* Al3 Ni1 Sc2 (R3̄m, no. 166): TM volume 16.4 A^3/atom
* N2 W1 Zn1 (P6₃mc, no. 186), pressurized to 20 GPa: HSE06 calculated energy band gap 0.58 eV
* LaCoSn6 (P4/mmm), at 0.5 GPa: r2SCAN volume 26.1 A^3/atom
* Hf2V3Co (R-3m), at 10 GPa: MACE-MPA-0 (machine-learned potential) volume 14.7 A^3/atom